Task: estimate the GGA-PBE result for Zr2NbWC4 (space group C2/m) (-1.2% uniaxial strain along [100]).
Answer: electronic density of states near the Fermi level (within about 0.2 eV) 0.344 states/eV per atom

Task: estimate the rVV10 result for SbB3N4 (space group Imm2).
Answer: electronic density of states near the Fermi level (within about 0.2 eV) 0.210 states/eV per atom

Q: What does r²SCAN give for Re3Mn3In2C2 (space group P4mm) (+1% biaxial strain in the (110) plane) (remark: not the ground state)?
A: The electronic density of states near the Fermi level (within about 0.2 eV) is 0.680 states/eV per atom, the electron spin polarization in an energy window around EF is -35.47 % and the largest local magnetic moment (spin contribution) is 2.950 μ_B.

Task: estimate the PBEsol+SOC result for AgMg (space group R-3m) (under biaxial strain of -4.5% in the (0001) plane).
Answer: electronic density of states near the Fermi level (within about 0.2 eV) 0.307 states/eV per atom

Task: estimate the PW91 result for a two-dimensional (2D) nanosheet of BiHfCl (in-plane εxx = εyy = +3%).
Answer: electronic density of states near the Fermi level (within about 0.2 eV) 0.610 states/eV per atom and mean in-plane 2D stress (positive = tensile) 2.526 N/m

Task: estimate the r²SCAN result for MnAuRb2Cl6 (space group P-3m1).
Answer: electronic density of states near the Fermi level (within about 0.2 eV) 0.401 states/eV per atom, electron spin polarization in an energy window around EF 97.08 % and largest local magnetic moment (spin contribution) 4.327 μ_B

Task: estimate the rev-vdW-DF2 result for Si4C3Ge (space group Pmm2) (at 6 GPa).
Answer: electronic density of states near the Fermi level (within about 0.2 eV) 0.129 states/eV per atom

Task: estimate the r²SCAN result for Al2Mo (space group I4/mmm).
Answer: electronic density of states near the Fermi level (within about 0.2 eV) 0.865 states/eV per atom and average electron speed at the Fermi level 3.220 10⁵ m/s

Q: What does LDA give for PtSTe (space group P-6m2)?
A: The electronic density of states near the Fermi level (within about 0.2 eV) is 0.569 states/eV per atom.

Task: estimate the LDA result for Ni3PdGe4 (space group Pm) (under biaxial strain of -0.8% in the (010) plane).
Answer: electronic density of states near the Fermi level (within about 0.2 eV) 0.276 states/eV per atom, strain energy 0.630 meV/atom and mean in-plane stress σ∥ (positive = tensile) -1.022 GPa

Q: What does SCAN give for GePb4C5 (space group R3m)?
A: The electronic density of states near the Fermi level (within about 0.2 eV) is 0.246 states/eV per atom.

Task: estimate the GGA-PBEsol result for Cr6CdGe (space group Pm-3) (-0.8% biaxial strain in the (001) plane).
Answer: electronic density of states near the Fermi level (within about 0.2 eV) 0.688 states/eV per atom, strain energy 2.246 meV/atom and mean in-plane stress σ∥ (positive = tensile) -3.523 GPa

Task: estimate the GGA-PBE result for MnFeB8 (space group P2/m) (-3% uniaxial strain along [001]).
Answer: electronic density of states near the Fermi level (within about 0.2 eV) 0.161 states/eV per atom, electron spin polarization in an energy window around EF -15.03 %, largest local magnetic moment (spin contribution) 0.464 μ_B and uniaxial normal stress (compression negative) -26.68 GPa

Task: estimate the GGA-PBEsol result for NiMoSi2 (space group Pmn21) (remark: doubtful).
Answer: electronic density of states near the Fermi level (within about 0.2 eV) 0.206 states/eV per atom

Q: What does GGA-PBEsol give for Y2Ca2CSb2 (space group P-6m2) (remark: doubtful)?
A: The electronic density of states near the Fermi level (within about 0.2 eV) is 0.096 states/eV per atom.

Task: estimate the SCAN result for Si4Ge3C (space group P-43m) (+2% uniaxial deformation along [111]).
Answer: electronic density of states near the Fermi level (within about 0.2 eV) 0.043 states/eV per atom